Computed values

## a Si dangling bond (backed by three O) near the interface of SiO2 on Si(001) (model 4), 3.8 Å into the amorphous SiO2 from interface 1, total charge +1, reaction: Si-H + H on an anion → bare Si + H2
HISS + transition-state theory with a kT/h prefactor results
remark: one path at one site in one model; the bonds that change differ from those named; the reactants have a lower arrangement; the same calculation in HSE06 missed its lab check
log10 of the zero-point-corrected forward rate per second (at 125 °C): 7.0
log10 of the zero-point-corrected forward rate per second (at 400 °C): 9.6

## intact Si–Si bond near the interface between SiO2 and relaxed Si0.5Ge0.5(001), 0.7 Å into the Si0.5Ge0.5 from interface 2, total charge +1, reaction: Si-H-Si → Si-Si + H on a nearby anion
HSE06 + transition-state theory with a kT/h prefactor results
remark: one path at one site in one model; not checked against measurements
log10 of the zero-point-corrected forward rate per second (at 125 °C): -9.3
log10 of the zero-point-corrected forward rate per second (at 400 °C): 0.0